Computed values

bare W(110), reaction MoOF4 → MoF4* + O* at a full inhibitor layer of butanethiol (bound by BuSH → C4H9* + S* + ½ H2; 2.7 per nm²), less one molecule per cell,, 1.48 nm² cell, gas at 10 Pa / transition-state theory on r2SCAN+rVV10 (remark: not checked against measurements; the product can fall back, so it assumes a further step that takes 1 s; with estimated vibrations) / log10 of the net rate per site in s⁻¹, ignoring competing reactions (250 °C): 2.0 / log10 of the net rate per site in s⁻¹, ignoring competing reactions (400 °C): 1.7 / log10 of the net rate per site in s⁻¹, ignoring competing reactions (550 °C): 1.6
amorphous SiO2 with 4.1 OH per nm², reaction O-H* + SiHCl3 → O-SiHCl2* + HCl, 1.45 nm² cell, gas at 10 Pa / transition-state theory on ωB97M-V//r2SCAN+rVV10 (remark: r2SCAN+rVV10 missed its lab check on sticking probabilities; one patch of a glass that a learned potential made; the adsorbed and transition states count from slightly different forms of the surface; the reference surface relaxed to a lower form; the slab has a lower form) / log10 of the net rate per site in s⁻¹, ignoring competing reactions (150 °C): -4.1 / log10 of the net rate per site in s⁻¹, ignoring competing reactions (250 °C): -3.6 / log10 of the net rate per site in s⁻¹, ignoring competing reactions (350 °C): -3.3 / log10 of the net rate per site in s⁻¹, ignoring competing reactions (450 °C): -3.0
bare Mo(110) slab, reaction Mo(NtBu)2(NMe2)2 → Mo(NtBu)(NMe2)2* + NtBu* (Mo(NtBu)2(NMe2)2 = bis(tert-butylimido)bis(dimethylamido)molybdenum) at a full inhibitor layer of 3-hexyne (bound by hexyne → C6H9* + ½ H2; 3.3 per nm²), 1.54 nm² cell, gas at 10 Pa / transition-state theory on optB88-vdW//r2SCAN+rVV10 (remark: not checked against measurements; from a constrained structure, not a true saddle; its electronic state is in doubt; the final products' energy is unknown; with estimated vibrations) / log10 of the net rate per site in s⁻¹, ignoring competing reactions (150 °C): -68.9 / log10 of the net rate per site in s⁻¹, ignoring competing reactions (250 °C): -56.9 / log10 of the net rate per site in s⁻¹, ignoring competing reactions (350 °C): -48.8
a-Si3N4 surface bearing 4.3 NH2 groups and 4.3 NH groups per nm², reaction N-H* + HfCl4 → N-HfCl3* + HCl at a full inhibitor layer of butanoic acid (bound by nPrCOOH + NH2* → C4H7O2* + NH3; 4.3 per nm²), 1.16 nm² cell, gas at 10 Pa / transition-state theory on rev-vdW-DF2//r2SCAN+rVV10 (remark: not checked against measurements; from a constrained structure, not a true saddle; its edge-sharing tetrahedra may be unusually reactive; one patch of a glass that a learned potential made; the slab has a lower form; the true top may be higher; with estimated vibrations) / log10 of the net rate per site in s⁻¹, ignoring competing reactions (150 °C): -7.4 / log10 of the net rate per site in s⁻¹, ignoring competing reactions (250 °C): -6.3 / log10 of the net rate per site in s⁻¹, ignoring competing reactions (350 °C): -5.6
amorphous Al2O3 with 7.2 OH per nm², reaction O-H* + ZnEt2 → O-ZnEt* + C2H6 (ZnEt2 = diethylzinc), 1.11 nm² cell, gas at 10 Pa / transition-state theory on r2SCAN+rVV10 (remark: this method missed its lab check on sticking probabilities; one patch of a glass that a learned potential made; the slab has a lower form) / log10 of the net rate per site in s⁻¹, ignoring competing reactions (150 °C): 4.4 / log10 of the net rate per site in s⁻¹, ignoring competing reactions (250 °C): 4.3 / log10 of the net rate per site in s⁻¹, ignoring competing reactions (350 °C): 4.1 / log10 of the net rate per site in s⁻¹, ignoring competing reactions (450 °C): 3.8
bare Ru(0001), reaction [C2H3O2]* + Ru(chd)(CO)3 → [C2H3O2]Ru(chd)(CO)2* + CO (Ru(chd)(CO)3 = tricarbonyl(1,3-cyclohexadiene)ruthenium) at a full inhibitor layer of acetic acid (bound by AcOH → C2H3O2* + ½ H2; 7.6 per nm²), 1.57 nm² cell, gas at 10 Pa / transition-state theory on r2SCAN+rVV10 (remark: not checked against measurements; an unconfirmed saddle; with estimated vibrations) / log10 of the net rate per site in s⁻¹, ignoring competing reactions (150 °C): -26.6 / log10 of the net rate per site in s⁻¹, ignoring competing reactions (250 °C): -22.3 / log10 of the net rate per site in s⁻¹, ignoring competing reactions (350 °C): -19.3
bare Cu(111) slab, reaction [C6H6N]* + Hf(OtBu)4 → OtBu* + [C6H6N]Hf(OtBu)3 (Hf(OtBu)4 = tetrakis(tert-butoxo)hafnium) at a full inhibitor layer of aniline (bound by aniline → C6H6N* + ½ H2; 5.4 per nm²), less one molecule per cell,, 1.48 nm² cell, gas at 10 Pa / transition-state theory on optB88-vdW//r2SCAN+rVV10 (remark: not checked against measurements; a higher saddle may lie on the way; a surface atom is drawn up, over an unknown barrier; an inhibitor lifts off the surface, over an unknown barrier; an unconfirmed saddle; with estimated vibrations) / log10 of the net rate per site in s⁻¹, ignoring competing reactions (150 °C): -20.3 / log10 of the net rate per site in s⁻¹, ignoring competing reactions (250 °C): -17.3 / log10 of the net rate per site in s⁻¹, ignoring competing reactions (350 °C): -15.2
TiN(111) terminated by a full O overlayer where the next N plane would sit, with one H per three O, reaction O-H* + Si(nPr)(OMe)3 → O-Si(nPr)(OMe)2* + MeOH (Si(nPr)(OMe)3 = trimethoxy(propyl)silane), 0.93 nm² cell, gas at 10 Pa / transition-state theory on rev-vdW-DF2//r2SCAN+rVV10 (remark: this method missed its lab check on sticking probabilities; includes a surface proton's move) / log10 of the net rate per site in s⁻¹, ignoring competing reactions (150 °C): -3.6 / log10 of the net rate per site in s⁻¹, ignoring competing reactions (250 °C): -4.0 / log10 of the net rate per site in s⁻¹, ignoring competing reactions (350 °C): -4.3 / log10 of the net rate per site in s⁻¹, ignoring competing reactions (450 °C): -4.5
a-HfO2 with an OH site density of 6.7 sites/nm², reaction tBuCOOH → O2CtBu* + H* (by O-H scission; tBuCOOH = pivalic acid), 1.19 nm² cell, gas at 10 Pa / transition-state theory on optB88-vdW//r2SCAN+rVV10 (remark: r2SCAN+rVV10 missed its lab check on sticking probabilities; a lower path may exist; an unconfirmed saddle; one patch of a glass that a learned potential made; other bonds change too; the product can fall back, so it assumes a further step that takes 1 s; with estimated vibrations) / log10 of the net rate per site in s⁻¹, ignoring competing reactions (150 °C): 0.9 / log10 of the net rate per site in s⁻¹, ignoring competing reactions (250 °C): 0.6 / log10 of the net rate per site in s⁻¹, ignoring competing reactions (350 °C): -1.1 / log10 of the net rate per site in s⁻¹, ignoring competing reactions (450 °C): -2.9
AlN(0001), with NH2 on three in four of the top Al atoms and NH3 on the rest, reaction N-H* + HfCp2Cl2 → N-Hf(C5H5)2Cl* + HCl (HfCp2Cl2 = dichlorobis(cyclopentadienyl)hafnium), 1.00 nm² cell, gas at 10 Pa / transition-state theory on r2SCAN+rVV10 (remark: this method missed its lab check on sticking probabilities; a higher saddle may lie on the way; an upper limit; crowded by its periodic images; the polar slab has an unscreened field) / log10 of the net rate per site in s⁻¹, ignoring competing reactions (150 °C): -15.6 / log10 of the net rate per site in s⁻¹, ignoring competing reactions (250 °C): -12.5 / log10 of the net rate per site in s⁻¹, ignoring competing reactions (350 °C): -10.5 / log10 of the net rate per site in s⁻¹, ignoring competing reactions (450 °C): -9.1
a-TiO2 with an OH site density of 4.1 sites/nm², reaction O-[C3H9Si]* + MoO2Cl2 → O-MoOCl2(O[C3H9Si])* at a full inhibitor layer of (dimethylamino)trimethylsilane (bound by SiMe3(NMe2) + H* → SiC3H9* + C2H7N; 3.4 per nm²), 1.46 nm² cell, gas at 10 Pa / transition-state theory on HSE06-D3(BJ)//r2SCAN+rVV10 (remark: not checked against measurements; one patch of a glass that a learned potential made; the product can fall back, so it assumes a further step that takes 1 s; with estimated vibrations) / log10 of the net rate per site in s⁻¹, ignoring competing reactions (250 °C): -8.8 / log10 of the net rate per site in s⁻¹, ignoring competing reactions (400 °C): -9.5 / log10 of the net rate per site in s⁻¹, ignoring competing reactions (550 °C): -10.3